We ran r2SCAN on defect zinc-blende tricarbon tetranitride and found that its density is 3.76 g/cm3 and its cohesive energy (E_coh) is 5.33 eV per atom. When C3N4 (cubic (c-C3N4), primitive) is measured, the density is 2.62 g/cm³ (X-ray density, recovered to ambient, X-ray diffraction). We ran r2SCAN on Na2VTeO6 in P21/c and found that its density is 4.98 g/cm3, its decomposition energy (negative if stable) is 102 meV atom⁻¹ and its cohesive energy (E_coh) is 4.47 eV per atom. We ran PBE on YIrSi (yttrium iridium silicide) in P6_3/mmc, No. 194 and found that its formation energy is -0.97 eV per atom. When CaNbF7 (calcium niobium fluoride) in Pmmn, No. 59 is calculated with HSE06, the cell volume per atom is 15.4 A^3/atom. When CsCuSe4 (cesium copper selenide) in P2_12_12_1, No. 19 is calculated with r2SCAN, the formation energy is -0.52 eV per atom. When Co(OH)F in Pnma is calculated with r2SCAN+U+rVV10, the net spin moment is 0.00 Bohr magnetons per atom. We ran r2SCAN on Cu4Mn3ThO12 in Im-3 and found that its formation energy is -1.67 eV per atom. When manganese gallium oxide (MnGa2O4) in Imma, No. 74 is calculated with r2SCAN+U, the cell volume per atom is 10.7 A^3/atom. When yttrium trihydroxide (Y(OH)3) in P2_1, No. 4 is calculated with r2SCAN, the net spin moment is 0.00 Bohr magnetons per atom. When NaLa3CdO6 in R-3c is calculated with r2SCANh, the net spin moment is 0.00 Bohr magnetons per atom. When LiMgFeF6 (lithium magnesium iron fluoride) in Cmmm, No. 65 is calculated with r2SCAN+U, the maximum magnetic moment on an individual atom is 4.07 Bohr magnetons, the volume magnetization μ_0M is 0.00 T and the E(lowest non-FM order) − E(FM) is -5 meV per magnetic atom. When PdHgSn intermetallic in F-43m, No. 216 is calculated with r2SCAN, the cell volume per atom is 22.2 A^3/atom.